Simulation summary

| Crystal | System | Functional | Result |
|---|---|---|---|
| α-quartz SiO2(0001) with 9.7 geminal silanols per nm² | etch step (*O)2SiF2 + CH2F2(g) → (*O)SiF3 + *OCH2F (CH2F2 breaking the Si-O back bond), 1.44 nm² cell | r2SCAN+rVV10 | Si-F distance at the transition state (a bond that the reaction forms) 1.73 Å; O-C distance at the transition state (a bond that the reaction forms) 2.25 Å; fluorine–carbon separation in the transition state for the bond that breaks 2.51 Å; silicon–oxygen separation in the transition state for the bond that breaks 1.71 Å |
| (2×1) Si(100) with H on every dimer atom, one each | etch step (*Si)2(*SiH)SiF + HF(g) + HF(g) → (*Si)2SiF2 + *SiH2 + HF(g) (HF breaking the Si-Si dimer bond, with a second HF as the proton's relay), lateral cell area of 1.18 nm² | r2SCAN+rVV10 | r(Si-F) at the TS, bond formed 1.87 Å; r(F-H) at the TS, bond formed 1.04 Å; r(Si-H) at the TS, bond formed 2.09 Å; F-H distance at the transition state, a bond that the reaction breaks, shorter of two 1.28 Å; F-H distance at the transition state, a bond that the reaction breaks, longer of two 1.34 Å; Si-Si interatomic distance at the saddle point, a bond the reaction breaks 2.47 Å |